Simulation summary

With r2SCAN+rVV10, we obtain for the (010) facet of monoclinic lead(II) selenate a surface energy γ of 0.42 J/m^2.

With r2SCAN, we obtain for the (010) facet of O<sub>8</sub>SnZr<sub>3</sub> in P2 a surface energy γ of 1.39 J/m^2.

With r2SCAN+rVV10, we obtain for the (001) facet of strontium fluoride iodide (SrIF) in P4/nmm a surface energy γ of 0.13 J/m^2.

Calculations on the (10-11) facet of Mn<sub>2</sub>Nb in P6<sub>3</sub>/mmc with r2SCAN yield a surface energy γ of 2.41 J/m^2.